Simulation summary

When the gas-phase dissociation SiH3(NCO) → SiH2(NCO) + H is calculated with PBE0-D3(BJ)//ωB97X-D3(BJ) (remark: not checked against measurements), the D_0 is 3.70 eV. We ran CCSD(T)//ωB97X-D3(BJ) on the gas-phase dissociation SnMeEt → SnMe + C2H5 (remark: not checked against measurements) and found that its D_0 is 2.20 eV. We ran CCSD(T)//ωB97X-D3(BJ) on the dissociation of gaseous CrO(OH) into CrO and OH (remark: not checked against measurements; some of this molecule's thresholds have a large triples correction) and found that its D_0 is 4.83 eV. When the gas-phase dissociation Ta(tBu)Cl4 → TaCl4 + tBu is calculated with PBE0-D3(BJ)//ωB97X-D3(BJ) (remark: not checked against measurements), the D_0 is 1.80 eV. When the gas-phase dissociation MgH(tBu) → MgH + tBu is calculated with ωB97M-V//ωB97X-D3(BJ) (remark: not checked against measurements), the D_0 is 2.09 eV. When the gas-phase dissociation c-C5H10 → C5H9 (SMILES [CH]1CCCC1) + H (parent molecule: cyclopentane) is calculated with B2GP-PLYP-D3(BJ)//ωB97X-D3(BJ) (remark: not checked against measurements), the D_0 is 3.98 eV. When the dissociation of gaseous MnBr(CO)2 into MnBr(CO) and CO is calculated with r²SCAN-D4//ωB97X-D3(BJ) (remark: not checked against measurements), the D_0 is 0.88 eV. When the gas-phase dissociation Zn(Me-amd)2 → Zn(Me-amd) + Me-amd (Me-amd: N,N'-dimethylacetamidinato) is calculated with ωB97M-V//ωB97X-D3(BJ) (remark: not checked against measurements), the D_0 is 3.71 eV. When the unimolecular decomposition of HfO(OH)(g) to Hf(OH)(g) and O(g) is calculated with r²SCAN-D4//ωB97X-D3(BJ) (remark: not checked against measurements), the D_0 is 7.75 eV. When the unimolecular decomposition of WOCl4(OH2)(g) to WCl4(OH2)(g) and O(g) is calculated with ωB97M-V//ωB97X-D3(BJ) (remark: not checked against measurements), the D_0 is 5.71 eV. We ran CCSD(T)//ωB97X-D3(BJ) on the gas-phase dissociation TiCpH → TiH + Cp (remark: not checked against measurements) and found that its D_0 is 4.69 eV. We ran PBE0-D3(BJ)//ωB97X-D3(BJ) on Ru–O2CH bond cleavage in gas-phase Ru(O2CH) (remark: not checked against measurements; an atom's spin-orbit lowering may be too small) and found that its D_0 is 3.55 eV. We ran B2GP-PLYP-D3(BJ)//ωB97X-D3(BJ) on the unimolecular decomposition of RuH2Cl2(g) to RuH2Cl(g) and Cl(g) (remark: not checked against measurements; a species has a lower, rearranged form) and found that its D_0 is 3.78 eV. When the gas-phase dissociation GaMe → Ga + CH3 is calculated with PBE0-D3(BJ)//ωB97X-D3(BJ) (remark: not checked against measurements), the D_0 is 2.61 eV. When the gas-phase dissociation SiHBr → SiH + Br is calculated with ωB97M-V//ωB97X-D3(BJ) (remark: not checked against measurements), the D_0 is 3.75 eV. When the dissociation of gaseous Ta(NH2)2 into Ta(NH2) and NH2 is calculated with B2GP-PLYP-D3(BJ)//ωB97X-D3(BJ) (remark: not checked against measurements; spin-contaminated), the D_0 is 4.46 eV. When the unimolecular decomposition of IrOBr4(g) to IrOBr3(g) and Br(g) is calculated with ωB97M-V//ωB97X-D3(BJ) (remark: not checked against measurements), the D_0 is 0.75 eV. We ran r²SCAN-D4//ωB97X-D3(BJ) on the gas-phase dissociation SnH3(SiH3) → SnH3 + SiH3 (remark: not checked against measurements) and found that its D_0 is 2.64 eV. We ran r²SCAN-D4//ωB97X-D3(BJ) on the unimolecular decomposition of AlHBr(g) to AlBr(g) and H(g) (remark: not checked against measurements) and found that its D_0 is 1.76 eV. When the dissociation of gaseous InCl(NH2)2 into InCl(NH2) and NH2 is calculated with CCSD(T)//ωB97X-D3(BJ) (remark: not checked against measurements), the D_0 is 3.04 eV. When the gas-phase dissociation WF5(NEt2) → WF4(NEt2) + F is calculated with PBE0-D3(BJ)//ωB97X-D3(BJ) (remark: not checked against measurements), the D_0 is 4.39 eV. We ran ωB97M-V//ωB97X-D3(BJ) on the unimolecular decomposition of RhCl4(g) to RhCl3(g) and Cl(g) (remark: not checked against measurements; a ground state's spin is unsure) and found that its D_0 is 1.76 eV. When the gas-phase dissociation Rh(PMe3) → Rh + PMe3 is calculated with r²SCAN-D4//ωB97X-D3(BJ) (remark: not checked against measurements; a ground state's spin is unsure; an atom's spin-orbit lowering may be too small), the D_0 is 2.28 eV. We ran ωB97M-V//ωB97X-D3(BJ) on the gas-phase dissociation SiHFBr2 → SiFBr2 + H (remark: not checked against measurements) and found that its D_0 is 3.91 eV. When the gas-phase dissociation SiH2Me → SiH2 + CH3 is calculated with B2GP-PLYP-D3(BJ)//ωB97X-D3(BJ) (remark: not checked against measurements), the D_0 is 2.78 eV. When the gas-phase dissociation HSO2 → SO2 + H is calculated with B2GP-PLYP-D3(BJ)//ωB97X-D3(BJ) (remark: not checked against measurements), the D_0 is 0.70 eV. When the gas-phase dissociation SiBr(NMe2) → SiBr + NMe2 is calculated with ωB97M-V//ωB97X-D3(BJ) (remark: not checked against measurements), the D_0 is 4.03 eV. When the gas-phase dissociation ZnEt(NHtBu) → Zn(NHtBu) + C2H5 is calculated with r²SCAN-D4//ωB97X-D3(BJ) (remark: not checked against measurements), the D_0 is 2.73 eV. We ran ωB97M-V//ωB97X-D3(BJ) on the gas-phase dissociation InMe2(dmae) → InMe(dmae) + CH3 (dmae: 2-dimethylaminoethoxo) (remark: not checked against measurements) and found that its D_0 is 2.81 eV. When the gas-phase dissociation HfCp2Br2 → HfCpBr2 + Cp is calculated with ωB97M-V//ωB97X-D3(BJ) (remark: not checked against measurements), the D_0 is 4.02 eV. We ran CCSD(T)//ωB97X-D3(BJ) on the unimolecular decomposition of RhOBr2(g) to RhBr2(g) and O(g) (remark: not checked against measurements; some of this molecule's thresholds have a large triples correction) and found that its D_0 is 3.80 eV. When the gas-phase dissociation Fe(NO) → Fe + NO is calculated with CCSD(T)//ωB97X-D3(BJ) (remark: not checked against measurements; a ground state's spin is unsure), the D_0 is 0.84 eV.